First-principles data

With r²SCAN-D4/SMD//B3LYP-D4, we obtain for Si–N bond rupture upon H$_{3}$PO$_{4}$ attack on the silicon nitride model compound Si(NH$_{2}$)$_{3}$-NH$_{2}$ in aqueous media (1 M etchant, 4 more waters treated explicitly, associative channel) (remark: this method missed its lab check; in ωB97M-V/SMD it lies below a neighboring minimum, so is no barrier from that side) a Gibbs energy of the third transition state relative to the separated reactants (H transfer, 25 °C) of -89.3 kJ/mol. Calculations on an ordered monolayer of the thiol C11H22S (R-SH → RS* + ½ H2, R = undec-10-enyl) on Co(0001) (clean surface) (coverage 4.76 molecules nm⁻², 1 per surface cell) with BEEF-vdW on rev-vdW-DF2 geometries (remark: this kind of calculation missed its lab check; such changes were mostly too negative) yield a change in work function on coating of -1.30 eV. With ωB97M-V//ωB97X-D3(BJ), we obtain for gaseous AsCl(hmds) (name: (bis(trimethylsilyl)amido)chloroarsenic) (remark: not checked against measurements) an adiabatic electron affinity of 1.62 eV. With harmonic transition-state theory on optB88-vdW//rev-vdW-DF2, we obtain for the reaction CoH(PF3)4* → Co(PF3)4* + H* on Co/Si-terminated CoSi(100) precovered with 5.1 P per nm² (1.56 nm² cell) (remark: the same calculation in rev-vdW-DF2 missed its lab check on clean surfaces' barriers; the surface itself rearranges) a log10 of the backward rate constant in s⁻¹ (300 °C, per site at unit coverages) of 9.6.